First-principles data

## pristine monoclinic ZrO₂(1̄11), etch step *Zr + *OH + HF(g) → *Zr-F + H2O(g) (HF turning OH into H2O; once the site has reacted with 1 HF), 1.33 nm² cell
RPBE//r²SCAN+rVV10 results
remark: not checked against measurements; other bonds change too
initial-state adsorption energy E_ads (negative values indicate binding): -0.19 eV

## Si(111), with one H on each top Si atom, etch step (*Si)3Si• + HCl(g) → (*Si)3SiCl + H(g) (the dangling bond taking Cl from HCl), 1.15 nm² cell
HSE06-D3(BJ)//r²SCAN+rVV10 results
remark: not checked against measurements
binding energy of the reactant to the surface (negative if bound): -0.24 eV
ΔE_rxn with reactants and products at infinite separation: 0.25 eV
energy change on forming the adsorbed products from the separated reactants: 0.25 eV
E_des of the gaseous product: 0.00 eV

## bare a-Al₂O₃ slab, ligand transfer O* + NbF5 → O-NbF4* + F*, which hands F to a top Al atom (originally bonded to 3 O), 1.11 nm² cell
ωB97M-V//r²SCAN+rVV10 results
remark: not checked against measurements; a ligand has nearly transferred in the adsorbed state; one patch of a glass that a learned potential made; other bonds change too
initial-state adsorption energy E_ads (negative values indicate binding): -3.04 eV

## bare Ru(0001), etch step O2(g) → 2 O (each on 3 Ru) (O2 breaking its O-O bond), 1.01 nm² cell
r²SCAN+rVV10 results
remark: not checked against measurements
initial-state adsorption energy E_ads (negative values indicate binding): -2.28 eV
ΔE from the separated reactants to the product: -5.82 eV